Formula	Case	Method	Remark	Result
CH₃OH* → CH₃O* + H* step on ruthenium(0001) carrying 1.9 preadsorbed 1,3-cyclohexadiene (chd) molecules per nm²	1.59 nm² cell, chd: 1,3-cyclohexadiene	harmonic transition-state theory on RPBE//rev-vdW-DF2	-	log10 of the reverse rate constant in s⁻¹ at 300 °C, per site at unit coverages 3.8
reaction TaCl* → Ta* + Cl* on Al-terminated Al₃Ta(110) precovered with 17.2 Al per nm²	surface cell area 1.4 nm²	harmonic transition-state theory on RPBE//rev-vdW-DF2	the surface itself rearranges; an adsorbed state may be short-lived; a lower path, on which other bonds change too, may exist	log10 of the reverse rate constant in s⁻¹ at 300 °C, per site at unit coverages 13.0
decomposition of surface-bound N₂O to surface-bound NO and N on Ir(111) with 7.8 coadsorbed CO per nm²	surface cell area 1.03 nm²	harmonic transition-state theory on rev-vdW-DF2	this method missed its lab check on clean surfaces' barriers; the barrier may be too high, as the path starts above the reactants' lowest state; the layer rearranges into a higher form than its reference, and a lower one may exist	log10 of the reverse rate constant in s⁻¹ at 300 °C, per site at unit coverages 0.1; log10 of the reactive uptake coefficient at 300 °C, excluding site blocking by the layer -6.9
surface reaction SiH₄(ads) + Cl(ads) → SiH₃(ads) + HCl(ads) on Rh(211) bearing 5.6 preadsorbed Cl per nm²	surface cell area 1.07 nm²	harmonic transition-state theory on rev-vdW-DF2	this method missed its lab check on clean surfaces' barriers; an adsorbed state may be short-lived; only an estimate, as no saddle converged	log10 of the reverse rate constant in s⁻¹ at 300 °C, per site at unit coverages -5.5
reaction Si3H8* → SiH3SiH2* + SiH3* on Ni/Si-terminated NiSi(111) precovered with 1.9 Me-amd per nm²	1.54 nm² cell, Me-amd: N,N'-dimethylacetamidinate	harmonic transition-state theory on r2SCAN+rVV10//rev-vdW-DF2	the same calculation in rev-vdW-DF2 missed its lab check on clean surfaces' barriers; the layer rearranges into a higher form than its reference, and a lower one may exist; the search may have missed a lower arrangement of the layer; the barrier may be far too high, as the top wasn't joined to the reactant; no saddle, as the path falls straight to the products	log10 of the reverse rate constant in s⁻¹ at 300 °C, per site at unit coverages -3.9; log10 of the reactive uptake coefficient at 300 °C, excluding site blocking by the layer -6.8
elementary step SiH₃Cl* → SiH₂Cl* + H* on CoSi(100) (Co/Si termination, CH₂CHCH₂ precoverage 3.4 nm⁻²)	surface cell area 1.17 nm²	harmonic transition-state theory on r2SCAN+rVV10//rev-vdW-DF2	the same calculation in rev-vdW-DF2 missed its lab check on clean surfaces' barriers; the layer rearranges into a higher form than its reference, and a lower one may exist; the slab's lower magnetic state isn't used	log10 of the reverse rate constant in s⁻¹ at 300 °C, per site at unit coverages 5.4; log10 of the reactive uptake coefficient at 300 °C, excluding site blocking by the layer 0.0
surface reaction CH₃C(O)CHC(CH₂)O* → CH₃C(O)CHCCH₂* + O* over IrSi(011), Si-terminated, axes b < a < c, with a preadsorbed Si density of 15.3 per nm²	surface cell area 1.57 nm²	harmonic transition-state theory on rev-vdW-DF2	this method missed its lab check on clean surfaces' barriers; the surface itself rearranges; the barrier may be too high, as the path starts above the reactants' lowest state; the layer is metastable	log10 of the reverse rate constant in s⁻¹ at 300 °C, per site at unit coverages -4.6
reaction AlH3(N(CH3)3)* → AlH3* + N(CH3)3* on Al/Cu-terminated θ-CuAl2(101)	-	harmonic transition-state theory on rev-vdW-DF2	this method missed its lab check on barriers; the barrier may be far too high, as the path may not begin at the reactant's lowest pose; it probably has a faster way to split	log10 of the reverse rate constant in s⁻¹ at 300 °C, per site at unit coverages 7.3; log10 of the reactive sticking probability at 300 °C -0.1
CH₂CHCH₂(ads) → CH₂CHCH(ads) + H(ads) on Ni-terminated δ-Ni₂Si(100) (axes b < a < c), Si-precovered at 11.5 nm⁻²	surface cell area 1.05 nm²	harmonic transition-state theory on rev-vdW-DF2	this method missed its lab check on clean surfaces' barriers; the surface itself rearranges; the layer rearranges into a higher form than its reference, and a lower one may exist; the barrier may be too high, as the path starts above the reactants' lowest state	log10 of the reverse rate constant in s⁻¹ at 300 °C, per site at unit coverages 3.0
reaction N₂O* → NO* + N* on Mo(110) with 1.1 toluene per nm² preadsorbed	surface cell area 1.75 nm²	harmonic transition-state theory on optB88-vdW//rev-vdW-DF2	the same calculation in rev-vdW-DF2 missed its lab check on clean surfaces' barriers	log10 of the reverse rate constant in s⁻¹ at 300 °C, per site at unit coverages -10.4; log10 of the reactive uptake coefficient at 300 °C, excluding site blocking by the layer 0.0
formation of Co(TMEDA)Cl* and AlCl₄* from Co(TMEDA)Cl₂* and AlCl₃* over Al/Co-terminated CoAl(110)	tmeda: tetramethylethylenediamine	harmonic transition-state theory on rev-vdW-DF2	this method missed its lab check on barriers; a bond is so stretched that an adsorbate may be little more than its pieces; the program warned about an electronic state; only an estimate, as no saddle converged; further bonds break past the saddle	log10 of the reverse rate constant in s⁻¹ at 300 °C, per site at unit coverages -0.7
dissociation of adsorbed PF₃ into PF₂* and F* on Al-terminated NiAl(100)	-	harmonic transition-state theory on rev-vdW-DF2	this method missed its lab check on barriers; an adsorbate has partly split; further bonds break past the saddle	log10 of the reverse rate constant in s⁻¹ at 300 °C, per site at unit coverages -3.1